Calculated properties

Pr3Co13B2 in P6/mmm by r²SCAN (remark: 4f moments left out; the magnetic order is undecided) => net magnetic moment μ 0.95 Bohr magnetons per atom; vs observed: saturation moment per atom = 1.16 μB
Cu₂GaBS₄ in #121 by r²SCAN => net magnetic moment μ 0.00 Bohr magnetons per atom
MgCd₂ZnTe₄ in #82 by r²SCAN => net magnetic moment μ 0.00 Bohr magnetons per atom
In₂SnS in #122 by r²SCAN+rVV10 => net magnetic moment μ 0.00 Bohr magnetons per atom
Na₃Rh₄Ga₄ in #217 by r²SCAN => net magnetic moment μ 0.00 Bohr magnetons per atom
Ba₅Sb₄ in #64 by r²SCAN+rVV10 => net magnetic moment μ 0.00 Bohr magnetons per atom
Rb₃In₂Sb₂ in #71 by GGA-PBEsol => net magnetic moment μ 0.00 Bohr magnetons per atom
LiF by r²SCAN0 => net magnetic moment μ 0.00 Bohr magnetons per atom
monoclinic TiO by r²SCAN (remark: the magnetic order is undecided) => net magnetic moment μ 0.00 Bohr magnetons per atom
Cu₂Al₂Te₃Se in #5 by HSE06 => net magnetic moment μ 0.00 Bohr magnetons per atom
PaTaO₅ in #57 by r²SCAN => net magnetic moment μ 0.00 Bohr magnetons per atom
HfV₂O₆ in #60 by HSE06 (remark: the magnetic order is undecided) => net magnetic moment μ 0.22 Bohr magnetons per atom